When the etch step (*O)3SiCl + HF(g) → (*O)2SiClF + *OH (HF breaking the Si-O back bond) on α-cristobalite SiO2(101) slab terminated with Cl at an areal density of 4.9 nm⁻² (1.63 nm² supercell) is calculated with transition-state theory on HSE06-D3(BJ)//r²SCAN+rVV10 with a CCSD(T) cluster correction (remark: r2SCAN+rVV10 missed its lab check on barriers), the log10 of the reaction rate per free site in s⁻¹ from the gas phase at 1 Torr and 25 °C is -18.3, the log10 of the reaction rate per free site in s⁻¹ from the gas phase at 1 Torr and 250 °C is -9.5, the log10 of the reaction rate per free site in s⁻¹ from the gas phase at 1 Torr and 600 °C is -4.7 and the base-10 logarithm of the first-order rate constant in s⁻¹ for reaction of the adsorbed reactant at 25 °C is -11.3.
We ran transition-state theory on r²SCAN+rVV10 on the etch step (*N)Si(OH)3 + H2O(g) → *NH + Si(OH)4(g) (H2O breaking the last Si-N back bond; once the site has reacted with 2 H2O; the site also has a dative bond to *NH2) on β-Si3N4(10-10) slab capped with 4.5 NH2/nm² and 4.5 NH/nm² (1.32 nm² supercell) (remark: this method missed its lab check on barriers; a barrierless path may exist; a higher saddle may lie on the way; a lower path may exist) and found that its log10 of the reaction rate per free site in s⁻¹ from the gas phase at 1 Torr and 250 °C is -1.8, its log10 of the reaction rate per free site in s⁻¹ from the gas phase at 1 Torr and 600 °C is -0.2, its base-10 logarithm of the first-order rate constant in s⁻¹ for reaction of the adsorbed reactant at 25 °C is -5.9, its base-10 logarithm of the first-order rate constant in s⁻¹ for reaction of the adsorbed reactant at 250 °C is 1.9 and its base-10 logarithm of the first-order rate constant in s⁻¹ for reaction of the adsorbed reactant at 600 °C is 6.0.
When the reaction Si-H* + SiH2Me2 → Si-SiHMe2* + H2 (ligand exchange on a hydrogen-ended surface) on H-terminated Si(100)-(2×1) with one H per dimer atom (1.18 nm² surface cell) is calculated with transition-state theory on HSE06-D3(BJ)//r²SCAN+rVV10 with a ωB97M-V cluster correction (remark: not checked against measurements), the log10 of the reaction rate per free site (s⁻¹) from the gas phase at 1 Torr and 100 °C is -27.0, the log10 of the reaction rate per free site (s⁻¹) from the gas phase at 1 Torr and 200 °C is -20.8, the log10 of the reaction rate per free site (s⁻¹) from the gas phase at 1 Torr and 300 °C is -16.7, the log10 of the reaction rate per free site (s⁻¹) from the gas phase at 1 Torr and 400 °C is -13.7, the log10 of the first-order rate constant in s⁻¹ for barrier crossing from the adsorbed state at 100 °C is -20.5 and the log10 of the first-order rate constant in s⁻¹ for barrier crossing from the adsorbed state at 200 °C is -13.4.
When the etch step (*Ge)(*GeF)2GeF + HF(g) → (*GeF)2GeF2 + *GeH (HF breaking the Ge-Ge back bond) on Ge(110), with one F on each top Ge atom (1.36 nm² cell) is calculated with transition-state theory on HSE06-D3(BJ)//r²SCAN+rVV10 (remark: r2SCAN+rVV10 missed its lab check on barriers), the log10 of the reaction rate per free site in s⁻¹ from the gas phase at 1 Torr and 25 °C is -17.3, the log10 of the reaction rate per free site in s⁻¹ from the gas phase at 1 Torr and 250 °C is -8.5, the log10 of the reaction rate per free site in s⁻¹ from the gas phase at 1 Torr and 600 °C is -3.7, the base-10 logarithm of the first-order rate constant in s⁻¹ for reaction of the adsorbed reactant at 25 °C is -11.5 and the base-10 logarithm of the first-order rate constant in s⁻¹ for reaction of the adsorbed reactant at 250 °C is -1.0.